Relaxed structures from a DFT study of the reaction Ge-Se + NH3 → Ge-NH2 + H-Se of one molecule with one Ge-Se bond in amorphous GeSe2

They can include metastable forms, forms that only their symmetry keeps from distorting, and reference structures, such as a clean host or a free molecule. Many lattices were held, and may come from another functional. Learned potentials proposed many of the starting structures, and made any amorphous part.

A cell of the film after the reaction (34 Ge, 3 H, 1 N and 68 Se atoms), relaxed in r2SCAN+rVV10:
106
Lattice="14.4688 0.1733 -0.3084 0.1747 14.6776 0.3222 -0.3135 0.3205 15.156" pbc="T T T"
Ge 10.288 3.641 0.009
Ge 1.584 3.09 0.454
Se 11.558 8.948 0.528
Se 6.371 12.471 0.546
Ge 2.459 9.136 0.592
Se 12.322 4.664 0.749
Se 4.172 7.511 0.717
Ge 14.386 0.777 0.843
Se 0.944 5.36 0.835
Ge 4.87 14.382 0.962
Ge 6.937 2.846 1.151
Se 8.193 9.793 1.534
Se 10.288 12.981 1.547
Se 0.334 12.903 1.56
Se 12.222 1.356 1.699
Se 6.178 5.064 1.694
Se 9.199 2.804 1.941
Se 5.758 1.149 2.252
Se 1.558 1.762 2.431
Ge 10.18 8.577 2.439
Se 1.327 9.585 2.627
Ge 5.642 11.966 2.726
Se 9.497 6.345 2.755
Ge 11.705 5.45 2.896
Se 3.764 13.346 2.89
Ge 9.111 11.558 3.025
Se 5.235 9.647 3.056
Se 13.306 7.178 3.154
Ge 11.563 14.162 3.179
Ge 6.062 4.753 4.043
Ge 3.138 9.695 4.132
Se 10.438 10.013 4.303
Se 7.388 12.486 4.318
Se 13.138 12.976 4.485
Se 9.941 0.263 4.573
Se 11.905 3.852 4.647
Se 7.328 2.831 4.755
Se 3.937 4.094 4.91
Se 6.883 6.831 4.932
Se 3.23 7.717 5.4
Se 2.549 11.604 5.405
Ge 13.27 7.563 5.511
Se 14.187 9.744 5.557
Se 4.608 0.19 5.847
Ge 5.301 2.453 5.952
H 8.616 5.375 6.178
Ge 11.708 13.776 6.231
Se 11.095 7.418 6.426
Ge 10.95 5.078 6.479
H 8.888 3.895 6.838
N 9.181 4.873 6.873
Ge 1.495 8.335 6.882
Se 5.989 6.819 7.093
Se 10.639 11.793 7.072
Se 0.346 6.282 7.274
Se 12.666 0.494 7.381
H 7.126 6.085 7.704
Ge 3.181 11.39 7.676
Se 5.56 11.597 7.749
Ge 3.369 0.262 7.882
Se 2.186 2.329 7.939
Ge 10.647 1.793 7.986
Se 6.02 2.974 8.14
Se 12.14 3.965 8.261
Se 1.854 13.267 8.301
Se 2.317 9.472 8.806
Se 12.88 9.204 8.982
Ge 3.92 3.488 9.095
Se 3.607 5.847 9.178
Ge 9.864 12.259 9.263
Se 8.211 13.958 9.563
Ge 6.095 12.83 9.717
Se 8.914 10.165 9.821
Se 9.921 6.813 10.074
Se 4.675 14.626 10.282
Se 10.998 1.197 10.357
Ge 11.263 4.897 10.416
Se 11.759 12.85 10.57
Ge 11.983 7.822 10.687
Ge 12.889 10.792 10.731
Se 7.847 3.567 10.83
Se 13.21 5.895 11.327
Se 3.805 3.04 11.423
Ge 10.072 3.008 11.48
Ge 3.727 5.408 11.526
Se 0.622 11.382 11.489
Se 5.817 11.608 11.736
Ge 8.012 10.794 11.93
Se 11.883 9.439 12.416
Se 2.06 6.753 12.496
Se 5.632 6.274 12.695
Ge 7.241 4.549 12.901
Se 7.957 8.823 13.249
Se 9.35 12.154 13.41
Se 10.554 2.218 13.658
Ge 0.56 11.178 13.833
Se 3.234 0.69 14.02
Se 6.587 2.592 14.022
Se 8.996 5.746 13.972
Se -0.222 2.125 14.271
Se 13.341 12.822 14.44
Se 0.197 8.89 14.496
Se 3.397 3.834 14.66
Ge 9.303 10.164 14.652
Se 2.751 11.488 14.65
Ge 2.614 6.105 14.758

A cell of the film with the gas or its products, at a minimum along the reaction's path (34 Ge, 3 H, 1 N and 68 Se atoms), relaxed in r2SCAN+rVV10:
106
Lattice="14.4688 0.1733 -0.3084 0.1747 14.6776 0.3222 -0.3135 0.3205 15.156" pbc="T T T"
Ge 10.243 3.648 0.021
H 7.046 6.035 0.036
Ge 1.433 3.271 0.301
Se 0.624 5.53 0.276
Se 6.338 12.47 0.546
Se 11.612 9.049 0.61
Ge 2.408 9.256 0.637
Se 4 7.515 0.773
Ge 14.334 0.942 0.865
Se 12.24 4.635 0.925
Ge 4.835 14.394 0.935
Ge 6.799 2.974 1.21
Se 8.211 9.913 1.528
Se 0.284 13.054 1.592
Se 10.33 13.059 1.557
Se 12.248 1.468 1.931
Se 9.073 2.97 1.966
Se 5.715 1.156 2.225
Se 5.918 5.036 2.173
Se 1.5 2.058 2.34
Ge 10.167 8.69 2.475
Se 9.341 6.509 2.744
Se 1.331 9.621 2.715
Ge 5.625 11.97 2.735
Se 3.733 13.331 2.878
Ge 11.488 5.506 2.989
Ge 9.114 11.671 3.036
Se 5.255 9.627 3.089
Se 13.194 7.137 3.219
Ge 11.619 14.169 3.229
Ge 3.17 9.649 4.202
Se 10.403 10.121 4.345
Se 7.354 12.574 4.304
Ge 6.126 4.531 4.481
Se 9.929 0.227 4.58
Se 13.158 12.981 4.577
Se 11.444 3.939 4.783
Se 7.298 2.522 4.945
Se 3.936 3.932 5.246
Se 3.343 7.704 5.52
Se 2.599 11.555 5.485
Ge 13.192 7.572 5.565
Se 14.226 9.708 5.573
Se 7.086 6.34 5.793
Ge 5.285 2.224 6.189
Ge 11.707 13.822 6.29
Se 4.677 14.687 6.334
Se 10.998 7.575 6.464
Ge 10.588 5.258 6.587
Ge 1.486 8.241 6.908
Se 10.613 11.845 7.122
Se 8.312 5.111 7.329
Se 0.264 6.229 7.277
Se 12.625 0.597 7.406
Ge 3.144 11.275 7.775
Se 5.524 11.468 7.932
Se 2.015 2.147 8.091
Ge 10.551 1.763 8.178
Se 11.842 4.078 8.309
Se 5.909 2.76 8.396
Se 1.748 13.105 8.387
Ge 3.413 14.79 8.352
Se 3.43 5.76 8.805
Se 2.256 9.35 8.872
Se 12.868 9.245 9.018
Ge 3.751 3.421 9.107
Ge 9.822 12.298 9.304
Se 8.129 13.96 9.622
Se 8.909 10.187 9.858
Ge 6.03 12.786 9.852
Se 9.92 6.872 10.231
Se 4.524 14.497 10.439
Se 11.292 1.275 10.485
Ge 11.226 4.918 10.61
Se 11.73 12.9 10.592
Ge 12.015 7.857 10.744
Ge 12.878 10.85 10.754
Se 7.969 3.381 10.989
Ge 3.885 5.68 11.161
Se 6.193 6.336 11.169
Se 13.262 5.935 11.32
Se 3.643 3.332 11.473
Se 0.601 11.505 11.496
Ge 10.145 2.927 11.658
Se 5.824 11.568 11.878
Ge 8.04 10.812 11.977
Se 2.405 7.158 12.292
Se 11.915 9.494 12.458
Ge 7.274 4.953 12.87
Se 8.109 8.83 13.275
Se 9.385 12.207 13.417
Se 10.528 2.112 13.848
Se 9.354 5.786 13.776
Ge 0.561 11.327 13.84
Se 14.163 2.334 13.904
H 6.047 7.153 13.909
Se 3.235 0.743 13.989
Se 6.521 2.987 14.001
N 6.225 6.229 14.311
Se 13.345 12.978 14.443
H 5.321 5.807 14.54
Ge 2.461 6.292 14.536
Se 0.18 9.04 14.496
Se 3.291 4.041 14.599
Ge 9.375 10.242 14.694
Se 2.742 11.604 14.705

A cell of the film with the gas or its products, at a minimum along the reaction's path (34 Ge, 3 H, 1 N and 68 Se atoms), relaxed in r2SCAN+rVV10:
106
Lattice="14.4688 0.1733 -0.3084 0.1747 14.6776 0.3222 -0.3135 0.3205 15.156" pbc="T T T"
Ge 10.156 3.806 -0.024
Se 0.733 5.415 0.214
Ge 1.524 3.153 0.32
Se 11.577 9.086 0.616
Ge 2.495 9.126 0.682
Se 6.407 12.457 0.696
Se 12.192 4.773 0.82
Se 4.105 7.394 0.787
Ge 14.403 0.848 0.937
Ge 4.908 14.34 1.144
Ge 6.912 2.694 1.396
Se 8.224 9.936 1.649
Se 10.267 13.149 1.621
Se 0.328 12.962 1.744
Se 12.251 1.469 1.784
Se 6.1 4.939 1.943
Se 9.209 2.972 2.006
Se 1.545 1.994 2.405
Se 5.715 1.043 2.528
Ge 10.207 8.748 2.536
Se 9.412 6.567 2.847
Se 1.396 9.509 2.757
Ge 11.57 5.583 2.949
Ge 5.657 11.91 2.863
Se 3.71 13.224 2.948
Ge 9.129 11.717 3.12
Se 13.298 7.185 3.192
Se 5.272 9.576 3.163
Ge 11.59 14.272 3.255
Ge 6.155 4.63 4.29
Ge 3.193 9.662 4.286
Se 10.517 10.207 4.373
Se 7.363 12.5 4.462
Se 9.901 0.34 4.599
Se 13.129 13.104 4.627
Se 11.564 4.021 4.75
Se 7.361 2.666 4.889
Se 3.966 4.029 5.06
Ge 13.27 7.643 5.538
Se 2.61 11.613 5.516
Se 7.037 6.481 5.633
Se 14.282 9.785 5.574
Se 3.437 7.818 5.72
Ge 5.31 2.364 6.075
Ge 11.646 13.914 6.33
Se 4.675 14.826 6.31
Se 11.078 7.688 6.429
Ge 10.604 5.39 6.458
Ge 1.508 8.348 7.004
Se 8.306 5.285 7.15
Se 10.545 11.951 7.189
Se 0.293 6.324 7.319
Se 12.494 0.708 7.48
Ge 3.135 11.403 7.823
Ge 3.288 0.285 8.035
Ge 10.385 1.94 8.002
Se 5.515 11.587 7.968
Se 2.093 2.334 8.168
Se 5.99 2.96 8.246
Se 11.752 4.195 8.252
Se 1.787 13.276 8.418
Se 3.471 5.944 8.779
Se 2.19 9.526 8.964
Ge 3.882 3.633 9.056
Se 12.845 9.385 9.074
Ge 9.818 12.41 9.399
Se 8.13 14.074 9.723
Se 8.856 10.316 9.946
Ge 6.03 12.905 9.886
Se 9.845 7.08 10.116
Se 10.822 1.393 10.379
Se 4.596 14.697 10.426
Ge 11.064 5.079 10.48
Se 11.733 13.013 10.68
Ge 11.95 7.981 10.761
Ge 12.867 10.955 10.849
Se 6.341 6.98 10.907
Ge 4.144 5.965 11.11
Se 7.617 3.474 11.175
Se 13.082 5.985 11.348
Se 4.083 3.595 11.407
Ge 9.93 3.169 11.587
Se 0.597 11.555 11.62
Se 5.757 11.719 11.92
Ge 7.954 10.919 12.066
Se 2.501 7.175 12.323
Ge 7.238 5.433 12.482
Se 11.889 9.564 12.522
Se 7.905 8.948 13.385
Se 9.328 12.273 13.513
N 5.744 5.507 13.586
Se 10.586 2.385 13.717
Se 9.189 6.005 13.804
H 5.726 6.456 13.978
Ge 0.597 11.252 13.958
Se 3.488 0.758 14.094
H 5.39 1.877 14.132
Se -0.172 1.972 14.254
Se 6.834 2.413 14.314
H 5.837 4.846 14.358
Ge 2.606 6.168 14.513
Se 3.357 3.902 14.591
Se 0.228 8.956 14.56
Se 13.38 12.873 14.607
Ge 9.305 10.283 14.756
Se 2.798 11.502 14.77

A cell of the film after the reaction (34 Ge, 3 H, 1 N and 68 Se atoms), relaxed in r2SCAN+rVV10:
106
Lattice="14.4688 0.1733 -0.3084 0.1747 14.6776 0.3222 -0.3135 0.3205 15.156" pbc="T T T"
Ge 10.147 3.8 -0.031
Se 0.712 5.436 0.189
Ge 1.507 3.178 0.318
Se 11.575 9.044 0.616
Ge 2.486 9.13 0.687
Se 6.417 12.45 0.701
Se 12.193 4.746 0.814
Se 4.094 7.396 0.787
Ge 14.408 0.86 0.938
Ge 4.926 14.338 1.157
Ge 6.902 2.708 1.385
Se 10.283 13.112 1.624
Se 8.226 9.906 1.653
Se 12.237 1.444 1.762
Se 0.37 12.98 1.753
Se 9.2 2.963 1.997
Se 6.098 4.952 1.953
Se 1.523 2.033 2.411
Se 5.718 1.055 2.531
Ge 10.207 8.714 2.54
Se 1.39 9.509 2.764
Ge 11.59 5.548 2.949
Se 9.427 6.529 2.86
Ge 5.668 11.902 2.868
Se 3.726 13.222 2.957
Ge 9.141 11.684 3.122
Se 13.322 7.146 3.191
Se 5.268 9.57 3.165
Ge 11.597 14.251 3.254
Ge 6.147 4.633 4.298
Ge 3.19 9.658 4.29
Se 10.521 10.174 4.377
Se 7.38 12.484 4.463
Se 9.909 0.328 4.595
Se 13.142 13.095 4.628
Se 11.579 3.987 4.75
Se 7.339 2.657 4.888
Se 3.952 4.043 5.062
Ge 13.287 7.616 5.535
Se 2.607 11.612 5.519
Se 14.285 9.765 5.574
Se 7.046 6.466 5.657
Se 3.44 7.814 5.721
Ge 5.284 2.365 6.072
Ge 11.656 13.906 6.327
Se 4.635 14.833 6.305
Se 11.095 7.664 6.424
Ge 10.619 5.365 6.451
Ge 1.515 8.339 7.012
Se 8.324 5.252 7.153
Se 10.562 11.942 7.188
Se 0.309 6.311 7.33
Se 12.506 0.699 7.477
Ge 3.13 11.409 7.828
Ge 3.263 0.295 8.038
Ge 10.401 1.94 7.992
Se 5.509 11.593 7.98
Se 2.074 2.347 8.18
Se 5.976 2.959 8.239
Se 11.777 4.188 8.247
Se 1.773 13.276 8.421
Se 3.471 5.952 8.778
Se 2.193 9.527 8.968
Ge 3.873 3.641 9.059
Se 12.852 9.396 9.074
Ge 9.814 12.42 9.387
Se 8.132 14.096 9.682
Se 8.851 10.33 9.946
Ge 6.033 12.931 9.882
Se 9.856 7.082 10.098
Se 10.817 1.396 10.373
Se 4.582 14.708 10.425
Ge 11.076 5.082 10.466
Se 11.719 13.018 10.684
Ge 11.956 7.983 10.752
Se 6.344 6.996 10.892
Ge 12.86 10.962 10.853
Ge 4.148 5.979 11.109
Se 7.617 3.496 11.168
Se 13.091 5.989 11.337
Se 4.086 3.608 11.409
Ge 9.929 3.179 11.574
Se 0.585 11.572 11.631
Se 5.784 11.778 11.939
Ge 7.967 10.938 12.071
Se 2.505 7.195 12.315
Ge 7.239 5.456 12.476
Se 11.884 9.561 12.519
Se 7.899 8.953 13.372
Se 9.356 12.261 13.534
N 5.739 5.541 13.574
Se 10.573 2.384 13.704
Se 9.187 6.012 13.81
H 5.727 6.489 13.968
Ge 0.59 11.26 13.968
Se 3.498 0.761 14.108
H 5.336 1.864 14.154
Se -0.167 1.976 14.252
Se 6.784 2.446 14.298
H 5.822 4.876 14.343
Ge 2.591 6.187 14.504
Se 3.346 3.927 14.603
Se 0.222 8.962 14.559
Se 13.378 12.87 14.649
Ge 9.31 10.259 14.758
Se 2.793 11.508 14.778

A cell of the film with the gas or its products, at a minimum along the reaction's path (34 Ge, 3 H, 1 N and 68 Se atoms), relaxed in r2SCAN+rVV10:
106
Lattice="14.4029 -0.4137 -0.1666 -0.4284 14.7986 0.2895 -0.1702 0.2859 14.8278" pbc="T T T"
Ge 5.569 6.872 0.215
Se 8.937 5.424 0.447
Se 5.427 4.482 0.488
Se 9.102 12.689 0.771
Se 0.714 12.642 0.892
Se 9.676 1.895 0.953
Se 5.698 11.39 1.047
Ge 6.925 13.389 1.296
Se 12.756 5.017 1.406
Ge 3.443 8.164 1.935
Se 13.604 8.862 2.085
Se 5.718 7.739 2.447
Se 0.758 1.411 2.52
Se 1.905 6.484 2.574
Ge 5.127 4.309 2.849
Ge 12.58 6.869 2.876
Se 11.67 -0.271 3.042
Se 7.469 -0.121 3.001
Se 2.603 10.089 2.969
Se 4.604 1.97 3.129
Ge 4.488 11.513 3.075
Se 3.432 13.61 3.185
Se 7.212 4.711 3.915
Se 10.463 7.223 3.939
Ge 2.359 2.028 4.086
Ge 3.331 5.438 4.105
Ge 13.872 -0.135 4.232
Se -0.208 12.701 4.295
Se 13.848 6.396 4.843
Se 6.013 11.004 4.822
Ge 10.455 0.001 5.006
Ge 1.919 13.295 5.043
Se 9.379 2.174 5.207
Se 11.414 3.454 5.171
Ge 6.738 13.23 5.161
Ge 6.407 1.748 5.324
Se 1.908 4.007 5.291
Se 4.39 6.821 5.697
Ge 11.947 7.445 5.811
Se 2.338 0.571 5.944
Se 12.134 9.811 5.944
Ge 6.157 5.201 6.006
Se 8.915 12.813 5.985
Se 1.627 9.965 6.661
Se 5.334 14.4 6.658
Se 12.187 0.327 6.764
Se 2.843 11.953 6.811
Se 5.397 3.197 7.011
Se 7.946 6.321 7.085
Ge 11.782 4.142 7.444
Ge 13.937 10.172 7.482
Se 13.991 3.414 7.898
Se 11.488 6.471 7.913
Se 1.692 6.765 8.146
Se 5.114 8.981 8.109
Se -0.143 12.893 8.206
Se 10.501 11.44 8.642
Ge 12.086 13.144 8.591
Ge 10.822 0.967 8.728
Ge 6.761 7.382 8.836
Se 8.658 0.062 8.876
Se 10.285 3.241 9.048
Se 6.702 11.476 9.005
Ge 3.65 7.544 9.304
Se 13.348 9.126 9.526
Ge 8.673 12.597 9.713
Se 5.26 5.909 9.948
Se 2.397 0.321 10.015
Ge 0.588 7.862 9.969
Se 12.385 -0.156 10.141
Se 8.587 8.274 10.068
Se 2.444 4.103 10.287
Ge 0.092 4.359 10.343
Se 5.997 0.037 10.847
Ge 7.355 10.152 10.892
Se 2.541 8.683 11.049
Se 13.678 5.942 11.117
Ge 1.863 2.132 11.49
Se 13.988 2.279 11.79
Se 8.687 11.808 11.959
Ge 3.395 14.583 12.129
Se 9.557 0.499 12.286
Se 5.647 9.387 12.344
Se -0.405 13.467 12.301
Se 7.209 3.407 12.46
Ge 7.238 1.017 12.599
Se 3.339 12.278 12.776
Se 11.018 4.279 12.854
Se 3.153 1.494 13.36
Se 7.044 7.689 13.405
Se 11.358 8.01 13.47
Se 0.467 9.81 13.465
Ge 1.111 12.127 13.548
H 1.459 4.79 13.62
Ge 9.006 3.688 13.995
N 1.786 4.027 14.214
Ge 12.993 13.029 14.295
Se 3.348 8.199 14.401
Se 11.406 11.284 14.406
Ge 11.058 5.941 14.547
Ge 10.198 0.267 14.552
Se 12.577 0.357 14.624
Ge 12.879 9.439 14.626
Se 6.144 0.668 14.665
H 0.992 3.742 14.788
H 2.487 4.425 14.839

A cell of the film with the gas or its products, at a minimum along the reaction's path (34 Ge, 3 H, 1 N and 68 Se atoms), relaxed in r2SCAN+rVV10:
106
Lattice="14.4029 -0.4137 -0.1666 -0.4284 14.7986 0.2895 -0.1702 0.2859 14.8278" pbc="T T T"
Ge 10.378 -0.051 -0.114
Se 12.762 0.002 -0.088
Se 6.44 0.569 0.105
Ge 5.467 6.923 0.248
Se 5.292 4.539 0.531
Se 8.819 5.347 0.519
Se 0.586 12.363 0.936
Se 9.045 12.681 0.951
Se 9.775 1.911 1.072
Se 5.524 11.567 1.086
Ge 6.893 13.458 1.474
Se 12.622 5.044 1.568
Ge 3.37 8.252 1.98
Se 13.489 8.889 2.184
Se 5.645 7.799 2.471
Se 0.624 1.476 2.633
Se 1.81 6.598 2.627
Ge 5.016 4.377 2.89
Ge 12.448 6.919 3.007
Se 2.531 10.148 3.072
Se 7.427 -0.059 3.185
Se 4.481 2.049 3.196
Ge 4.379 11.621 3.153
Se 3.334 13.717 3.285
Se 11.145 14.482 3.47
Se 7.121 4.761 3.926
Ge 3.24 5.542 4.139
Se 10.363 7.35 4.111
Ge 2.241 2.135 4.165
Ge 13.774 -0.092 4.358
Se -0.253 12.762 4.428
Se 5.923 11.084 4.875
Se 13.726 6.409 4.958
Ge 10.338 0.017 5.126
Ge 1.86 13.424 5.169
Se 9.262 2.199 5.289
Se 11.232 3.561 5.261
Se 1.811 4.134 5.341
Ge 6.634 13.295 5.327
Ge 6.292 1.82 5.377
Se 4.336 6.926 5.708
Se 2.241 0.712 6.045
Ge 6.095 5.299 6.016
Ge 11.886 7.533 5.956
Se 12.147 9.898 6.076
Se 8.796 12.861 6.191
Se 5.238 14.504 6.801
Se 12.064 0.413 6.872
Se 1.669 10.127 6.875
Se 2.83 12.157 6.954
Se 5.342 3.314 7.064
Se 7.903 6.427 7.056
Ge 11.61 4.215 7.55
Ge 13.932 10.283 7.639
Se 13.79 3.369 7.907
Se 1.584 7.031 8.014
Se 11.424 6.548 8.057
Se 5.092 9.102 8.122
Se -0.158 13.023 8.358
Ge 12.079 13.306 8.744
Ge 6.725 7.468 8.826
Se 10.531 11.57 8.818
Ge 10.712 1.059 8.856
Se 8.572 0.11 9.11
Se 10.088 3.317 9.128
Se 6.7 11.528 9.103
Ge 3.593 7.635 9.232
Se 2.479 4.204 9.311
Se 13.332 9.225 9.68
Se 5.181 5.949 9.822
H 2.849 2.873 9.875
Ge 8.652 12.643 9.872
Ge 0.545 7.917 9.978
Se 8.558 8.301 10.091
Ge 0.277 4.278 10.233
Se 12.372 0.056 10.26
Se 2.515 0.574 10.421
Ge 7.335 10.157 10.962
Se 13.86 5.832 11.096
Se 2.526 8.634 11.079
Se 5.567 14.49 11.569
H 3.231 4.297 11.933
Se -0.084 2.858 12.126
Se 8.661 11.773 12.086
Ge 2.17 2.102 12.237
Se 13.829 12.869 12.172
N 3.459 3.403 12.366
Se 5.598 9.366 12.356
Se 9.562 0.459 12.452
Se 7.199 3.341 12.534
Ge 3.326 14.326 12.453
Se 3.117 11.97 12.688
Ge 7.243 0.969 12.807
Se 11.004 4.286 12.954
H 3.696 3.549 13.349
Se 6.948 7.642 13.417
Se 0.241 9.598 13.5
Se 11.11 8.012 13.648
Ge 0.915 11.887 13.551
Se 2.804 0.685 14.019
Ge 9.003 3.628 14.071
Se 3.264 8.286 14.445
Ge 12.905 12.943 14.365
Se 11.268 11.254 14.511
Ge 10.942 5.915 14.677
Ge 12.711 9.387 14.734

A cell of the film after the reaction (34 Ge, 3 H, 1 N and 68 Se atoms), relaxed in r2SCAN+rVV10:
106
Lattice="14.4029 -0.4137 -0.1666 -0.4284 14.7986 0.2895 -0.1702 0.2859 14.8278" pbc="T T T"
Ge 10.43 -0.09 -0.115
Se 12.815 -0.021 -0.071
Se 6.523 0.634 0.129
Ge 5.448 6.911 0.233
Se 5.203 4.532 0.511
Se 8.746 5.274 0.473
Se 0.629 12.286 0.895
Se 9.841 1.903 1.024
Se 9.044 12.669 0.969
Se 5.491 11.63 1.061
Se 12.566 5.031 1.536
Ge 6.903 13.489 1.488
Ge 3.385 8.265 1.984
Se 13.49 8.862 2.185
Se 5.663 7.799 2.448
Se 0.652 1.473 2.642
Se 1.823 6.607 2.625
Ge 5.017 4.366 2.88
Ge 12.431 6.896 2.997
Se 2.553 10.146 3.104
Se 7.45 -0.03 3.197
Se 4.501 2.041 3.218
Ge 4.388 11.641 3.153
Se 3.334 13.729 3.301
Se 11.169 14.495 3.459
Se 7.132 4.763 3.888
Ge 3.251 5.543 4.133
Se 10.37 7.344 4.139
Ge 2.261 2.125 4.186
Ge 13.795 -0.105 4.356
Se -0.227 12.75 4.431
Se 13.726 6.341 4.925
Se 5.949 11.107 4.859
Ge 10.366 0.024 5.119
Ge 1.877 13.418 5.192
Se 9.332 2.223 5.304
Se 11.331 3.544 5.287
Se 1.806 4.141 5.333
Ge 6.653 13.316 5.331
Ge 6.326 1.833 5.381
Se 4.354 6.932 5.69
Ge 6.117 5.306 5.984
Ge 11.928 7.494 5.962
Se 2.246 0.711 6.069
Se 12.238 9.853 6.073
Se 8.818 12.871 6.181
Se 5.266 14.527 6.811
Se 12.094 0.378 6.87
Se 7.92 6.444 7.017
Se 1.766 10.11 6.96
Se 2.865 12.181 6.981
Se 5.358 3.334 7.052
Ge 11.698 4.173 7.584
Ge 13.996 10.239 7.67
Se 13.839 3.239 7.989
Se 1.548 7.057 7.956
Se 11.521 6.51 8.077
Se 5.073 9.084 8.137
H 2.164 4.133 8.186
Se -0.123 12.988 8.378
Ge 12.104 13.259 8.732
Ge 6.714 7.439 8.795
Se 10.557 11.524 8.766
Ge 10.732 1.014 8.852
Se 8.598 0.062 9.134
Se 10.138 3.281 9.129
Se 6.728 11.489 9.096
Ge 3.57 7.573 9.196
Se 2.566 4.036 9.613
Se 5.174 5.894 9.747
Se 13.375 9.206 9.715
Ge 8.694 12.586 9.856
Ge 0.534 7.843 9.976
Se 8.546 8.233 10.084
Se 12.385 -0.002 10.255
Ge 0.3 4.214 10.316
Se 2.863 0.78 10.442
Ge 7.354 10.105 10.948
Se 13.795 5.782 11.082
Se 2.526 8.484 11.1
Se 5.673 14.114 11.799
Se 8.745 11.676 12.055
Se 13.854 12.84 12.143
Se -0.082 2.778 12.205
Ge 2.185 2.081 12.303
Se 5.598 9.35 12.34
Se 7.237 3.219 12.411
N 3.073 3.695 12.412
Se 9.618 0.389 12.45
Ge 3.344 14.237 12.47
H 4.078 3.584 12.563
Se 3.061 11.868 12.594
Ge 7.29 0.855 12.816
Se 10.969 4.328 12.893
H 2.696 4.265 13.17
Se 6.914 7.59 13.38
Se 0.164 9.518 13.475
Ge 0.89 11.791 13.502
Se 10.94 8.077 13.766
Se 2.853 0.6 14.042
Ge 9 3.578 14.009
Se 3.255 8.305 14.449
Ge 12.961 12.935 14.351
Se 11.292 11.284 14.539
Ge 10.87 5.915 14.662
Ge 12.673 9.37 14.747

A cell of the film after the reaction (34 Ge, 3 H, 1 N and 68 Se atoms), relaxed in r2SCAN+rVV10:
106
Lattice="14.85 -0.4396 0.6758 -0.4417 14.331 0.0771 0.707 0.0677 14.2996" pbc="T T T"
Ge 3.145 13.714 0.49
Se 1.544 0.63 0.675
Se 0.158 9.913 0.848
Se 6.724 3.33 0.911
Se 3.033 4.508 0.896
Se 13.435 6.203 0.969
Ge 4.333 2.435 1.343
Ge 12.875 8.462 1.404
Se 10.368 3.415 1.543
Se 8.554 9.804 2.002
Ge 12.24 4.691 2.363
Se 6.321 6.959 2.505
Se 3.986 13.659 2.639
Ge 13.106 1.285 2.746
Ge 8.778 7.366 2.71
Se 3.111 8.399 2.694
Ge 6.34 4.654 2.854
Ge 5.75 11.875 2.902
Se 14.113 3.408 3.008
Ge 0.868 9.118 2.952
Se 10.793 0.894 3.179
Se 11.662 9.066 3.353
Se 1.439 1.767 3.623
Se 4.113 4.211 3.706
Se 6.959 13.881 3.835
Se 10.77 12.947 3.964
Se 14.418 -0.136 4.153
Se 7.988 3.776 4.315
Se 11.185 5.35 4.392
Se 0.887 10.989 4.393
Se 14.688 6.793 4.681
Ge 12.396 7.329 4.771
Se 3.358 7.978 4.994
Ge 8.75 13.18 5.192
Se 4.485 11.845 5.324
Se 8.104 7.647 5.404
Ge 2.705 10.17 5.691
Ge 1.041 2.236 5.932
Ge 4.486 3.599 5.964
Ge 7.707 5.35 6.037
Se 8.485 10.988 6.04
Se 5.582 1.64 6.489
Se 1.617 0.055 6.627
Se 9.632 0.582 6.724
Se 13.614 2.496 6.888
Se 2.314 3.99 6.901
Se 11.856 8.195 6.908
Ge 6.282 11.191 6.859
Se 5.587 5.426 7.06
Ge 9.638 7.466 7.271
Se 5.508 9.057 7.44
Se 9.415 5.131 7.671
Se 0.332 7.269 7.927
Se 2.08 10.799 7.887
H 4.229 -0.045 8.076
Se 12.481 13.217 8.148
Se 6.065 12.836 8.502
Ge 8.381 -0.051 8.629
Ge 13.245 1.133 8.775
Ge 5.349 2.568 8.827
Ge 0.276 9.491 8.846
Ge 1.616 0.305 8.983
Se 9.025 8.806 9.156
Se 3.827 6.916 9.428
Se 3.939 0.247 9.495
Se 12.838 9.876 9.577
Se 7.466 1.773 9.803
Se 11.304 1.96 9.835
Ge 5.523 8.567 9.762
Se 0.422 5.975 9.887
Ge 13.174 12.151 10.11
Se 0.592 12.572 10.057
Se 7.532 7.356 10.252
Se 14.986 1.557 10.361
Se 8.993 12.911 10.356
Se 4.753 10.558 10.79
Ge 2.077 7.39 10.908
Se 0.946 9.429 11.112
Se 11.917 7.103 11.2
Ge 10.933 0.078 11.278
N 2.123 0.358 11.743
Se 2.304 3.564 11.795
Se 5.863 4.715 11.771
Se 9.119 4.255 11.883
H 1.12 0.358 11.956
Se 12.281 13.057 12.104
H 2.009 13.751 12.07
Se 9.439 9.947 12.352
Ge 11.086 5.303 12.519
Se 12.964 3.839 12.655
Ge 2.911 1.591 12.874
Ge 3.858 5 12.93
Ge 11.143 8.443 12.997
Se 5.263 1.119 13.145
Se 2.765 7.115 13.123
Ge 5.335 10.758 13.079
Se 10.146 0.902 13.371
Ge 7.573 5.455 13.444
Se 3.257 11.782 13.663
Se 7.1 12.161 13.874
Se 6.056 8.705 14.007
Se 12.73 9.899 13.978
Ge 12.048 2.182 14.069
Ge 8.083 9.989 14.304
Se 10.561 6.671 14.467
Se 13.92 0.826 14.691
